r²SCAN on HSE06 geometries run on m-HfO2, Pb atom occupying a Hf lattice site, charge +1, spin 1/2, about C1 symmetry, nucleus: Hf with 7 O at 2.04 to 2.22 Å, 2.17 Å from the atom with the most spin (remark: the isotropic part lacks core polarization) finished: isotropic ¹⁷⁷Hf hyperfine coupling a = -14.9 MHz, axial ¹⁷⁷Hf hyperfine coupling b (A∥ = a + 2b) = -0.48 MHz